DFT results

At the r²SCAN level, Ti3VCo2 in P4/mmm shows a bare intraband plasma frequency ħω_p of 3.56 eV, a lowest principal unscreened plasma frequency of 3.24 eV, a lowest plasmon energy of 15.54 eV, a solar absorptance αs (opaque) of 44 %, a daylight transmission at 10 nm thickness of 19 % and a spectral width of the hyperbolic regime of 0.00 eV.